First-principles data

With vdW-DF-cx, we obtain for a two-dimensional crystal of C₂N₂H₅Cl (space group Cmc2₁) (2-layer-thick film) (remark: doubtful) an EA of 3.30 eV.
Calculations on Si replacing Ga in ordered Ga₀.₅Al₀.₅As (space group P3̄m1) (1/9 substitution) with optPBE-vdW yield an electronic DOS in a window of about ±0.4 eV centered on the Fermi energy of 0.365 states/eV per atom.